{"formula": "monoclinic Hf₂Co₄Ga₃", "sg": "No. 12", "xc": "HSE", "theoretical band gap [eV]": 0.00}
{"formula": "CsHSe", "case": "(100) film, around 10 Å in thickness, indices relative to the ordered structure's axes, outermost Cs exchanged for Rb", "xc": "r²SCAN", "ionization energy [eV]": 4.42}